DFT results

In2HgTe2Se2 in P2, #3 was studied in HSE06, where its heat of formation equals -0.49 eV per atom.

Al3BAs4 in Amm2, #38 was studied in GFN1-xTB (tight binding), where its mean atomic volume equals 19.5 Å^3/atom.

copper metasilicate in Pmma, #51 (+0.5% equibiaxial strain in (001)) was studied in RS-DDH (remark: not the ground state), where its maximum local spin moment equals 0.780 Bohr magnetons.

Within LDA, Be4Se3O in P-43m (+2% uniaxial strain along [110]) is found to have a total energy per atom referenced to zero strain of 2.873 meV per atom and a σ_uniaxial (tensile > 0) of 3.355 GPa.

ScAuC2 in Amm2 was studied in r2SCAN, where its mean atomic volume equals 13.8 Å^3/atom.

Within r2SCAN, Zn3SeTe2 in P-4m2, #115 (remark: without LO-TO splitting) is found to have an ω_max(Γ) of 218 cm^-1.

ordered Mg0.4Zn0.6S0.2Se0.8 in R3m, #160 was studied in HSE06, where its computed direct band gap equals 2.694 eV.

Within r2SCAN, NbZn2Si in P4/mmm is found to have a heat of formation of -0.16 eV per atom.

Within CHGNet 0.3.0+D3(BJ) (machine-learned potential), GaSF in R3m (at 6 GPa) (remark: without LO-TO splitting) is found to have an ω_max(Γ) of 626 cm^-1.

Within AM05, Li5H4F in R-3m, #166 (remark: doubtful: it includes the strain energy of another functional's geometry) is found to have a heat of formation of -0.88 eV per atom.

Within r2SCAN, RhAgCs2Cl6 in Fm-3m, #225 is found to have a computed direct band gap of 0.994 eV.

Within MACE-MPA-0 (machine-learned potential), FeCaOS in Cmc21, #36 (remark: doubtful: it relaxed to a cell whose proportions differ from the given one's by over 8%) is found to have a bulk modulus K of 61 GPa.

Within rVV10, GaInSe2Te in Cm, #8 is found to have a heat of formation of -0.38 eV per atom.

Within HSEsol, Zn3Au2CuPd6 in Cmmm, #65 (pressure: 20 GPa) is found to have a computed band gap of 0.00 eV.

Ca2SnSiAs4 in I-4 was studied in BEEF-vdW, where its heat of formation equals -0.51 eV per atom.

Within PBEsol, SnCs2Br2Cl2I2 in Fmmm, #69 is found to have a maximum zone-centre vibrational frequency of the computational cell of 271.6 cm^-1 and a mixing energy relative to Cs2SnBr4I2 and Cs2SnCl4I2 in the I4/mmm structure of 2.496 meV per atom.